Simulation summary

crystal; symmetry; system; functional; remark; result
tetragonal strontium titanium trioxide; #140; missing oxygen atom paired with aluminum replacing titanium, charge +2, spin 1/2, on the O site with 4 Sr and 2 Ti at a mean 2.49 Å, about C1 symmetry, nucleus: O with 1 Al at 1.85 Å, 1 Ti at 1.93 Å and 3 Sr at 2.74 to 2.85 Å, 2.64 Å from the atom with the most spin, mean of 2 alike; PBEsol on HSE06 geometries; some of the distortion may be the host's own; "¹⁷O Fermi contact term -0.91 MHz; ¹⁷O anisotropic hfi parameter (A∥ − a)/2 -5.08 MHz; ¹⁷O quadrupole coupling constant -1.06 MHz; integrated spin magnetization in the atom's Voronoi volume 0.030 electrons"
Zr-site Al near the a-ZrO₂/a-Al₂O₃ interface; -; 2.7 Å from interface 1 in a-ZrO₂, coordinated by 8 O; HSE; "one site in one model; shallow levels aren't counted; includes a wider rearrangement of the stack"; "lowest-formation-energy charge state with the Fermi level at the valence band edge of amorphous ZrO₂ 1 e; stable charge state with the Fermi level at the conduction band minimum of a-ZrO₂ -1 e"
gaseous CoCp(C2Me2)(CO); -; name: (2-butyne)(carbonyl)(cyclopentadienyl)cobalt; PBE0-D3(BJ)//ωB97X-D3(BJ); "not checked against measurements; the double hybrid and the other functionals disagree"; "ionisation energy (vertical) 6.80 eV; adiabatic ionization potential 6.31 eV; EA (adiabatic, to the rearranged anion) 1.06 eV"
Q³ α-cristobalite SiO₂(101) surface (4.9 SiOH nm⁻²); -; "band of the rock of CH3 bonded to C (mixed with the N-C stretch of CH2 bonded to C and N; C-C stretch of CH3 bonded to C; the 2nd highest in wavenumber of 3 such; one mode per cell) at the reacting site after the step O-H* + Hf(NEtMe)4 → O-Hf(NEtMe)3* + HNEtMe, A_cell = 1.6 nm²"; rev-vdW-DF2; "not checked against measurements; the product may have lower forms"; per-cell infrared absorption intensity for light polarized normal to the surface 6.3 km/mol
amorphous Ga-Zn-O with Ga:Zn = 2:1; -; O atom (bonded to 2 Ga and 1 Zn at 1.82 to 1.96 Å), quenched structure 6, no defects; r²SCAN with semicore states; "such values missed their lab check; a learned potential made the glass"; C_Q (e²qQ/h) of ¹⁷O 5.91 MHz
CF₂O(ads) on Pt(111); -; -; rev-vdW-DF2; this method missed its lab check; "binding energy to the surface (negative if bound) -0.20 eV; formation energy referenced to gas-phase H₂O, CH₄, HF and H₂ 2.56 eV"
amorphous SiO_x (x = 1.75) in a supercell of composition Si₄₀O₇₀; -; reaction Si-O + H2 → Si-H + H-O of one molecule with one Si-O bond, representative scissile bond of 1.62 Å, attacked Si center 4-fold coordinated by O, departing O 2-fold by Si with a bond angle of 125°; transition-state theory on r²SCAN+rVV10; "not checked against measurements; the glass is a bond-switching model; may be several orders of magnitude too high; no tunnelling or back reaction"; "log₁₀ k (k in s⁻¹, from the reactant complex, 25 °C) -24.9; base-10 logarithm of the per-bond reaction rate in s⁻¹ under equilibrium with the gas phase (p = 1 bar, T = 25 °C) -39.2"
clean Mo(110); -; band of the wag of CH2 bonded to two Mo and O (one mode per cell) at the reacting site after the step OMe* → H2C=O* + H* (earlier: OMe is adsorbed alone), A_cell = 1.1 nm²; rev-vdW-DF2; "such values missed their lab check in r2SCAN+rVV10; the product may have lower forms"; harmonic frequency 1140 cm-1